{"compound": "InGeTe2", "space_group": "R-3m", "method": "r2SCAN meta-GGA", "(ρλ)_ab [10⁻¹⁶ Ω m²]": 17.44, "out-of-plane (c-axis) ρλ product [10⁻¹⁶ Ω m²]": 15.56}
{"compound": "Pd2CuIn", "space_group": "P4/mmm", "method": "DFT (PBEsol)", "(ρλ)_ab [10⁻¹⁶ Ω m²]": 21.84, "out-of-plane (c-axis) ρλ product [10⁻¹⁶ Ω m²]": 12.48}
{"compound": "Ti2CGe", "space_group": "R3m", "method": "r2SCAN meta-GGA", "(ρλ)_ab [10⁻¹⁶ Ω m²]": 9.560, "out-of-plane (c-axis) ρλ product [10⁻¹⁶ Ω m²]": 24.56}
{"compound": "tetragonal Ba2Ag intermetallic", "space_group": "I4/mmm, no. 139", "method": "BEEF-vdW", "(ρλ)_ab [10⁻¹⁶ Ω m²]": 18.56, "out-of-plane (c-axis) ρλ product [10⁻¹⁶ Ω m²]": 22.66}